Simulation summary

amorphous SiO2 with 1.4 free OH per nm², ligand transfer O* + SOBr2 → O-SOBr* + Br*, which hands Br to a top Si atom (originally bonded to 4 O), 1.45 nm² cell by r2SCAN+rVV10 (remark: one patch of a glass that a learned potential made; the site is in a strained three-membered ring; the surface is metastable, as it has a lower form) -> zero-point energy contribution to the activation energy from the adsorbed state -0.02 eV, zero-point energy correction to the transition-state energy, relative to the separated reactants 0.02 eV, ZPVE correction to the adsorption energy before reaction 0.04 eV, change in zero-point energy from the separated reactants to the product 0.03 eV
(2×1)-reconstructed Si(100) carrying one F on every dimer atom, etch step F(g) → F (on the site's own Si), with the surface's Ge-Si (the named bond) parted (the first reaction of F• near the Si-Ge back bond of (*Ge)2(*SiF)SiF; Ge in place of two of the site's Si neighbours), A = 1.18 nm² per surface cell by r2SCAN+rVV10 (remark: the etchant has already bound at the start; the path was followed in a higher electronic state; the saddle may be that of another motion) -> zero-point vibrational energy correction to the reaction barrier from the path's starting geometry -0.02 eV